Calculated properties

formula & space group & case & functional & remark & result \\
\hline
cubic BN & - & vanadium atom occupying a boron lattice site, spin-polarized, total moment 2 μB at charge state 0 and 3 μB at charge state -1 & DD-r2SCAN + one-dimensional multiphonon theory with HSE06 coupling & from an extrapolated curve; such values missed their lab check badly, and real capture can be far faster & direct multiphonon electron capture cross-section at 300 K, charge state 0 2.8e-14 cm² \\
baddeleyite-type HfO2 & - & W_{Hf}-Si_{Hf} pair, overall spin moment 2 μB when the defect charge is -2, 1 μB when it is -3, metastable arrangement when it is -2 & DD-r2SCAN + one-dimensional multiphonon theory with HSE06 coupling & the pair isn't bound at some charges; such values missed their lab check badly, and real capture can be far faster & direct multiphonon electron capture cross-section at 300 K, charge state -2 9.9e-18 cm² \\
ZB GaAs & - & V_{Ga}-As_{Ga} pair, spin-polarized, total moment 2 μB at charge state +1 and 1 μB at charge state 0 & HISS + one-dimensional multiphonon theory with HSE06 coupling & the same atoms are lower as another defect; the spin is unsure; from an extrapolated curve; near or past the s-wave limit, so it only shows fast capture; such values missed their lab check badly, and real capture can be far faster & direct non-radiative multiphonon capture cross-section for holes at 300 K, defect initially in charge state 0 9.5e-14 cm² \\
alpha-Al2O3 & No. 167 & point defect Mg_{Al}, spin-polarized, total moment 1 μB at charge state 0 and 0 μB at charge state -1 & DD-r2SCAN + one-dimensional multiphonon theory with HSE06 coupling & from an extrapolated curve; near or past the s-wave limit, so it only shows fast capture; such values missed their lab check badly, and real capture can be far faster & direct non-radiative multiphonon capture cross-section for holes at 300 K, defect initially in charge state -1 2.7e-13 cm² \\
InGaZnO4 & No. 10 & Zn_{Ga}-Ga_{Zn} pair, no cation disorder, net spin moment 1 μB in charge state +1 and 0 μB in charge state 0, charge state 0 being a metastable configuration & DD-r2SCAN + one-dimensional multiphonon theory with HSE06 coupling & the carrier changes its orbital on the way; other routes probably dominate; such values missed their lab check badly, and real capture can be far faster & direct multiphonon electron capture cross-section at 300 K, charge state +1 1.9e-24 cm² \\
rutile TiO2 & No. 136 & point defect Mo_{Ti}, spin-polarized, total moment 0 μB at charge state +2 and 1 μB at charge state +1 & DD-r2SCAN + one-dimensional multiphonon theory with HSE06 coupling & depends on the cell's size; the host also self-traps holes; other routes probably dominate; depends on where the coupling is taken; such values missed their lab check badly, and real capture can be far faster & direct non-radiative multiphonon capture cross-section for holes at 300 K, defect initially in charge state +1 1.8e-21 cm² \\
β-Si3N4 & - & Ti_{Si}-C_{Si} pair, overall spin moment 1 μB when the defect charge is -1, 0 μB when it is -2, metastable arrangement when it is -2 & r2SCAN + one-dimensional multiphonon theory with HSE06 coupling & it has rearranged away from the named sites; a lower electronic state was found; one vibration describes it poorly; such values missed their lab check badly, and real capture can be far faster & direct multiphonon electron capture cross-section at 300 K, charge state -1 1.3e-17 cm² \\
cubic Y2O3 & - & point defect Cu_{Y}, Y site surrounded by 6 O atoms averaging 2.28 Å away, m_tot(q = 0) = 2 μB, m_tot(q = -1) = 1 μB, q = 0 not in its ground-state configuration & DD-r2SCAN + one-dimensional multiphonon theory with HSE06 coupling & the host also self-traps holes; from an extrapolated curve; such values missed their lab check badly, and real capture can be far faster & direct non-radiative multiphonon capture cross-section for holes at 300 K, defect initially in charge state -1 1.1e-15 cm² \\
4H-SiC & - & O_{i}-C_{i} pair, overall spin moment 0 μB when the defect charge is 0, 1 μB when it is -1, metastable arrangement when it is 0 & r2SCAN + one-dimensional multiphonon theory with HSE06 coupling & such values missed their lab check badly, and real capture can be far faster & direct multiphonon electron capture cross-section at 300 K, charge state 0 2.4e-17 cm² \\
GaSb-I & - & point defect V_{Ga}, spin-polarized, total moment 1 μB at charge state -2 and 0 μB at charge state -3 & HISS + one-dimensional multiphonon theory with HSE06 coupling & from an extrapolated curve; other routes probably dominate; such values missed their lab check badly, and real capture can be far faster & direct non-radiative multiphonon capture cross-section for holes at 300 K, defect initially in charge state -3 2.2e-22 cm² \\
wurtzite GaN & No. 186 & V_{Ga}-O_{N} pair, spin-polarized, total moment 1 μB at charge state -1 and 0 μB at charge state -2 & DD-r2SCAN + one-dimensional multiphonon theory with HSE06 coupling & from an extrapolated curve; other routes probably dominate; such values missed their lab check badly, and real capture can be far faster & direct non-radiative multiphonon capture cross-section for holes at 300 K, defect initially in charge state -2 1.3e-21 cm² \\
quartz (SiO2) & No. 154 & C_{Si}-Al_{Si} pair, spin-polarized, total moment 1 μB at charge state 0 and 0 μB at charge state -1 & HISS + one-dimensional multiphonon theory with HSE06 coupling & the carrier changes its orbital on the way; one vibration describes it poorly; from an extrapolated curve; other routes probably dominate; near or past the s-wave limit, so it only shows fast capture; such values missed their lab check badly, and real capture can be far faster & direct non-radiative multiphonon capture cross-section for holes at 300 K, defect initially in charge state -1 7.4e-14 cm² \\